Calculated properties

Formula; System; Method; Remark; ΔG⦵ at 25 °C [kJ mol⁻¹]
aqueous conversion of [Bi(NH2OH)2(H2O)6]³⁺ (distorted dodecahedral, singlet, ligand bound by 2 O on N, protonated at amine N ×2) to [Bi(NH2OH)2(H2O)5]³⁺ (capped trigonal prismatic, singlet, ligand bound by 2 O on N, protonated at amine N ×2); "balanced by liquid water; ligand, in any protonation state: hydroxylamine"; LC-ωPBE-D3(BJ)/SMD//B3LYP-D4 with no outer waters; not checked against measurements; -9.0
aqueous conversion of [Zr(C6H10NO4)(OH)(H2O)2] (capped octahedral, singlet, ligand bound by 2 alcohol O, 1 amine N and 1 carboxyl O) to [Zr(C6H11NO4)(OH)2] (octahedral, singlet, ligand bound by 1 alcohol O, 1 alcohol OH, 1 amine N and 1 carboxyl O, protonated at coordinated alcohol O); "balanced by liquid water; ligand, in any protonation state: bicinate"; PBE0-D3(BJ)/SMD//B3LYP-D4 with no outer waters; not checked against measurements; -10.6
aqueous conversion of [Sn(CH2N5)(OH)(H2O)2] (seesaw, singlet, ligand bound by 1 ring N) to [Sn(CH3N5)(OH)2] (trigonal pyramidal, singlet, ligand bound by 1 ring N, protonated at ring N); "balanced by liquid water; ligand, in any protonation state: 5-aminotetrazolate"; ωB97M-V/SMD//B3LYP-D4 with 12 explicit outer waters and a learned potential's vibrations; "not checked against measurements; unsure by about 10 kJ/mol"; 10.0
aqueous conversion of [Hf(HPO4)2(OH)(H2O)2]⁻ (pentagonal bipyramidal, singlet, ligand bound by 4 phosphoryl O, protonated at phosphoryl O ×2) to [Hf(HPO4)(H2PO4)(OH)2(H2O)2]⁻ (pentagonal bipyramidal, singlet, ligand bound by 3 phosphoryl O, protonated at phosphoryl O ×3); "balanced by liquid water; ligand, in any protonation state: phosphate"; PBE0-D3(BJ)/SMD//B3LYP-D4 with no outer waters; not checked against measurements; 9.8
aqueous conversion of [Bi(C2H8N2)(OH)(H2O)4]²⁺ (pentagonal bipyramidal, singlet, ligand bound by 2 amine N) to [Bi(C2H8N2)(OH)(H2O)3]²⁺ (octahedral, singlet, ligand bound by 2 amine N); "balanced by liquid water; ligand, in any protonation state: ethylenediamine"; ωB97M-V/SMD//B3LYP-D4 with 12 explicit outer waters and a learned potential's vibrations; "not checked against measurements; unsure by about 10 kJ/mol"; 1.0
the aqueous conversion of [WO(H3SiO4)(OH)2(H2O)2] (distorted octahedral, doublet, ligand bound by 1 O, protonated at O ×3) to [WO(H3SiO4)(OH)2(H2O)] (trigonal bipyramidal, doublet, ligand bound by 1 O, protonated at O ×3); "balanced by liquid water; ligand, in any protonation state: silicate"; r2SCAN-D4/SMD//B3LYP-D4 with no outer waters; not checked against measurements; -6.7
the aqueous conversion of [Ce(C2H6O7P2)(OH)(H2O)5]⁺ (dodecahedral, singlet, ligand bound by 2 phosphoryl O, protonated at alcohol O and phosphoryl O ×2) to [Ce(C2H6O7P2)(OH)(H2O)4]⁺ (capped trigonal prismatic, singlet, ligand bound by 2 phosphoryl O, protonated at alcohol O and phosphoryl O ×2); "balanced by liquid water; ligand, in any protonation state: 1-hydroxyethane-1,1-diphosphonate"; ωB97M-V/SMD//B3LYP-D4 with no outer waters; not checked against measurements; 8.7
the aqueous conversion of [VO(NH2OH)(H2O)4]²⁺ (distorted octahedral, doublet, ligand bound by 1 O on N, protonated at amine N) to [VO(NH2OH)(H2O)3]²⁺ (trigonal bipyramidal, doublet, ligand bound by 1 O on N, protonated at amine N); "balanced by liquid water; ligand, in any protonation state: hydroxylamine"; PBE0-D3(BJ)/SMD//B3LYP-D4 with no outer waters; not checked against measurements; 7.8
aqueous conversion of [Sc(C2H7O7P2)(H2O)6]²⁺ (square antiprismatic, singlet, ligand bound by 2 phosphoryl O, protonated at alcohol O and phosphoryl O ×3) to [Sc(C2H7O7P2)(H2O)7]²⁺ (square antiprismatic, singlet, ligand bound by 1 phosphoryl O, protonated at alcohol O and phosphoryl O ×3); "balanced by liquid water; ligand, in any protonation state: 1-hydroxyethane-1,1-diphosphonate"; ωB97M-V/SMD//B3LYP-D4 with no outer waters; not checked against measurements; 21.9
aqueous conversion of [Hf(C5H7O2)2(H2O)4]²⁺ (square antiprismatic, singlet, ligand bound by 4 carbonyl O) to [Hf(C5H7O2)2(H2O)3]²⁺ (capped trigonal prismatic, singlet, ligand bound by 4 carbonyl O); "balanced by liquid water; ligand, in any protonation state: acetylacetonate"; ωB97M-V/SMD//B3LYP-D4 with no outer waters; not checked against measurements; 5.7
the aqueous conversion of [Fe(H3SiO4)(OH)(H2O)4] (octahedral, quintet, ligand bound by 1 O, protonated at O ×3) to [Fe(H3SiO4)(OH)(H2O)3] (square pyramidal, quintet, ligand bound by 1 O, protonated at O ×3); "balanced by liquid water; ligand, in any protonation state: silicate"; PBE0-D3(BJ)/SMD//B3LYP-D4 with no outer waters; not checked against measurements; -9.2
aqueous conversion of [Cd(C2O4)2(H2O)2]²⁻ (distorted octahedral, singlet, ligand bound by 4 carboxyl O) to [Cd(C2O4)2(H2O)3]²⁻ (octahedral, singlet, ligand bound by 3 carboxyl O); "balanced by liquid water; ligand, in any protonation state: oxalate"; LC-ωPBE-D3(BJ)/SMD//B3LYP-D4 with no outer waters; not checked against measurements; 30.6
aqueous conversion of [GeF2(H2O)] (trigonal pyramidal, singlet) to [GeF2(H2O)2] (seesaw, singlet); equation balanced using liquid H2O; LC-ωPBE-D3(BJ)/SMD//B3LYP-D4 with no outer waters; not checked against measurements; 18.5
the aqueous conversion of [Bi(NO3)2(H2O)4]⁺ (distorted dodecahedral, singlet, ligand bound by 4 O) to [Bi(NO3)2(H2O)6]⁺ (dodecahedral, singlet, ligand bound by 2 O); "balanced by liquid water; ligand, in any protonation state: nitrate"; PBE0-D3(BJ)/SMD//B3LYP-D4 with no outer waters; not checked against measurements; 10.6
aqueous conversion of [Ga(C6H12NO4)(H2O)2]²⁺ (octahedral, singlet, ligand bound by 2 alcohol OH, 1 amine N and 1 carboxyl O, protonated at coordinated alcohol O ×2) to [Ga(C6H12NO4)(H2O)3]²⁺ (octahedral, singlet, ligand bound by 1 alcohol OH, 1 amine N and 1 carboxyl O, protonated at alcohol O and coordinated alcohol O); "balanced by liquid water; ligand, in any protonation state: bicinate"; PBE0-D3(BJ)/SMD//B3LYP-D4 with no outer waters; not checked against measurements; 6.4
the aqueous conversion of [Ba(C6H5O7)(OH)(H2O)6]²⁻ (distorted bicapped square antiprismatic, singlet, ligand bound by 1 alcohol OH and 2 carboxyl O, protonated at coordinated alcohol O) to [Ba(C6H5O7)(OH)(H2O)5]²⁻ (dodecahedral, singlet, ligand bound by 2 carboxyl O, protonated at alcohol O); "balanced by liquid water; ligand, in any protonation state: citrate"; r2SCAN-D4/SMD//B3LYP-D4 with no outer waters; not checked against measurements; 12.0
aqueous conversion of [Au(C3H3O4)(H2O)3]²⁺ (square planar, singlet, ligand bound by 1 carboxyl O, protonated at carboxyl O) to [Au(C3H4O4)(OH)(H2O)2]²⁺ (square planar, singlet, ligand bound by 1 carboxyl O, protonated at carboxyl O ×2); "balanced by liquid water; ligand, in any protonation state: malonate"; r2SCAN-D4/SMD//B3LYP-D4 with no outer waters; not checked against measurements; 11.5
aqueous conversion of [Cu(NO3)3(H2O)2]⁻ (square pyramidal, doublet, ligand bound by 3 O) to [Cu(NO3)3(H2O)]⁻ (octahedral, doublet, ligand bound by 5 O); "balanced by liquid water; ligand, in any protonation state: nitrate"; PBE0-D3(BJ)/SMD//B3LYP-D4 with no outer waters; not checked against measurements; -0.6
aqueous conversion of [Bi(C6H5O2)(H2O)6]²⁺ (distorted pentagonal bipyramidal, singlet, ligand bound by 1 phenolic O, protonated at phenolic O) to [Bi(C6H5O2)(H2O)4]²⁺ (pentagonal pyramidal, singlet, ligand bound by 1 phenolic O and 1 phenolic OH, protonated at coordinated phenolic O); "balanced by liquid water; ligand, in any protonation state: catecholate"; r2SCAN-D4/SMD//B3LYP-D4 with no outer waters; not checked against measurements; -8.5
aqueous conversion of [La(C4H5O6)(H2O)7]²⁺ (square antiprismatic, singlet, ligand bound by 1 carboxyl O, protonated at alcohol O ×2 and carboxyl O) to [La(C4H5O6)(H2O)6]²⁺ (dodecahedral, singlet, ligand bound by 1 alcohol OH and 1 carboxyl O, protonated at alcohol O, carboxyl O and coordinated alcohol O); "balanced by liquid water; ligand, in any protonation state: L-tartrate"; ωB97M-V/SMD//B3LYP-D4 with no outer waters; not checked against measurements; -7.2
aqueous conversion of [Ga(C10H13N2O8)(H2O)] (octahedral, singlet, ligand bound by 2 amine N and 3 carboxyl O, protonated at carboxyl O) to [Ga(C10H13N2O8)] (octahedral, singlet, ligand bound by 2 amine N and 4 carboxyl O, protonated at carboxyl O); "balanced by liquid water; ligand, in any protonation state: ethylenediaminetetraacetate"; ωB97M-V/SMD//B3LYP-D4 with 12 explicit outer waters and a learned potential's vibrations; "not checked against measurements; unsure by about 10 kJ/mol"; 12.0
aqueous conversion of [TaO(C2H4NO2)(OH)4]²⁻ (octahedral, singlet, ligand bound by 1 amine N) to [TaO(C2H4NO2)(OH)4]²⁻ (octahedral, singlet, ligand bound by 1 carboxyl O); ligand, in any protonation state: glycinate; ωB97M-V/SMD//B3LYP-D4 with 12 explicit outer waters and a learned potential's vibrations; "not checked against measurements; unsure by about 10 kJ/mol"; 0.0
aqueous conversion of [Cd(C4H4O6)(OH)(H2O)2]⁻ (distorted octahedral, singlet, ligand bound by 2 alcohol OH and 1 carboxyl O, protonated at coordinated alcohol O ×2) to [Cd(C4H4O6)(OH)(H2O)]⁻ (tetrahedral, singlet, ligand bound by 1 alcohol OH and 1 carboxyl O, protonated at alcohol O and coordinated alcohol O); "balanced by liquid water; ligand, in any protonation state: L-tartrate"; PBE0-D3(BJ)/SMD//B3LYP-D4 with no outer waters; not checked against measurements; -2.1
aqueous conversion of [Sr(C2H7O7P2)(H2O)7]⁺ (capped square antiprismatic, singlet, ligand bound by 2 phosphoryl O, protonated at alcohol O and phosphoryl O ×3) to [Sr(C2H7O7P2)(H2O)6]⁺ (dodecahedral, singlet, ligand bound by 1 alcohol OH and 1 phosphoryl O, protonated at coordinated alcohol O and phosphoryl O ×3); "balanced by liquid water; ligand, in any protonation state: 1-hydroxyethane-1,1-diphosphonate"; ωB97M-V/SMD//B3LYP-D4 with no outer waters; not checked against measurements; -9.2